Calculated properties

When TaSe$_2$ [P$\bar{6}$m2] is calculated with r²SCAN+rVV10, the exfoliation energy is 22.6 meV/Å², the energy of exfoliation is 78 meV/atom, the density of states D(E$_F$) of the free-standing layer is 0.46 per eV per atom, the Φ$_{monolayer}$ is 5.46 eV and the net magnetic moment of the monolayer is 0.81 μB per formula unit.